At the DFT-PBEsol level, In2Ga2P3Sb [R3m] shows a formation energy of -0.19 eV per atom.

At the r2SCAN+D3(BJ) level, cubic Cs$_2$SrCdCl$_6$ [Fm$\bar{3}$m] shows a formation energy of -2.27 eV per atom.

At the B3LYP level, hexagonal magnesium carbodiimide [P6$_3$/mmc] shows a computed smallest direct gap of 5.792 eV.

At the DFT-HSE06 level, Ga4AlSb3As2 [Imm2] shows a volume of 26.5 Å³ per atom.

At the r2SCAN+D4 level, monoclinic MgCd$_2$ZnS$_4$ [Pm] shows an electron effective mass of 0.20 electron masses.

According to SCAN, trigonal CdIr$_2$Sn$_2$ [P$\bar{3}$m1] (biaxially strained by +3% in the (0001) plane) has a volume of 19.6 Å³ per atom.

According to DFT-r2SCAN, tetragonal Pb$_3$ZnS$_4$ [P4/mmm] has a hole mass (harmonic mean over directions) of 0.167 m_e.

At the DD-RSH-CAM level, tetragonal gallium sesquiselenide [I4$_1$md] (biaxially strained by -1.2% in the (001) plane) shows a computed smallest direct gap of 3.305 eV. Measurements on unstrained Ga2Se3 (α, sphalerite, F-43m) find a smallest direct gap of 2.1 eV.

At the PET-MAD-S 1.6 (machine-learned potential) level, orthorhombic GaAl$_2$P$_3$ [Imm2] shows a bulk modulus of 80 GPa.

According to optB86b-vdW, orthorhombic ZrPd$_3$Au$_2$ [Cmmm] (remark: doubtful: it includes the strain energy of another functional's geometry) has a formation energy of -0.58 eV per atom.

At the rVV10 level, monoclinic sulfur(VI) oxide [P2$_1$/c] (biaxially strained by +2% in the (010) plane) shows a lowest optical phonon at the zone centre (negative if imaginary) of 40.63 cm⁻¹.

According to RPA@r2SCAN, tetragonal ordered Mg$_{0.2}$Cd$_{0.8}$O [I4/m] has a formation energy of -1.58 eV per atom.

According to PET-OMat-S+D3(BJ) (machine-learned potential), K4H4TeSSe2 [Cm] has a volume of 25.2 Å³ per atom.

According to HSE12, rhombohedral In$_4$GaPAs$_4$ [R3m] has a computed smallest direct gap of 0.742 eV.

According to DFT (LDA), MgCd2STe2 [I-4m2] has a computed smallest direct gap of 1.071 eV.

According to MACE-MPA-0 (machine-learned potential), trigonal V$_2$TiSiC$_4$ [P3m1] (under uniaxial strain of +1.5% in the [0001] direction) (remark: without LO-TO splitting) has a highest zone-center phonon of 576 cm⁻¹.